intermetallic CoIn (Pm-3m) | r2SCAN+SOC | computed band gap: 0.00 eV
yttrium aluminum nitride YAlN2 (P2/m) | HSE | computed band gap: 1.85 eV